When Ca2TeF2 in Fmmm is calculated with r²SCAN+D3(BJ), the volume is 19.2 Å³/atom.
When Sr2ThLi2S5 in C2/m is calculated with hybrid DFT (HSE06), the volume is 23.2 Å³/atom.